Simulation summary

DFT-r2SCAN gives a Ga atom (bonded to 4 O; 3.92 Å from the defect) at an O vacancy (charge 0; the missing O was bonded to 3 In and 1 Ga; nearest metals Ga at 1.4 Å, In at 1.9 Å, In at 2.2 Å, In at 2.6 Å and Ga at 3.4 Å) in amorphous InGaZnO4 (remark: not checked against measurements; a learned potential made the glass; with the core hole its sign may differ) a ΔE_B(Ga 1s, initial state) with respect to the pristine-film Ga average of -0.07 eV and an initial-state Ga 1s core-level binding energy shift relative to the same atom in the defect-free structure of 0.03 eV.
DFT-r2SCAN gives a Ga atom (bonded to 4 O; 3.59 Å from the defect) at an O vacancy (charge 0; the missing O was bonded to 3 Ga; nearest metals Ga at 1.4 Å, Ga at 1.5 Å, Ga at 2.3 Å, Ga at 3.2 Å and Ga at 3.6 Å) in amorphous Ga2O3 (remark: not checked against measurements; a learned potential made the glass; with the core hole its sign may differ) a ΔE_B(Ga 1s, initial state) with respect to the pristine-film Ga average of -0.58 eV and an initial-state Ga 1s core-level binding energy shift relative to the same atom in the defect-free structure of -0.25 eV.